Calculated properties

Formula  Symmetry  Functional  Volume per atom [A^3/atom]
MgFe2F6  Pnnm, #58  r2SCAN+U  12.5
SrBi  P63/mmc  r2SCAN+rVV10  39.1
Cs3SbS4·H2O  P21/c, #14  r2SCAN+rVV10  28.0
CsPbAs  R3m, #160  r2SCAN+rVV10  37.0
VBr2  R-3m, #166  r2SCAN+U+rVV10  25.7
C10H15AuClOP  P-1, #2  r2SCAN+rVV10  9.9
Rb4NaPu3O12  C2/m  r2SCAN+U  16.1
Y10Ga3Bi3  P-62m  r²SCAN  27.8
Sr2AlH7  C2/c, #15  r²SCAN  11.9
Y2CuIn3  Cm, #8  r²SCAN  23.5
LaMgCu2  P63/mmc, #194  r²SCAN  20.9
LaMg6Zn6  Immm, #71  r²SCAN  18.8
ZrCo5  P6/mmm, #191  r²SCAN  12.9
La7Pt3  P63mc, #186  r²SCAN  30.7
Sc4Pd4Pt5  I4/m, #87  r²SCAN  16.3
CsDyZnS3  Cmcm  r2SCAN+rVV10  26.6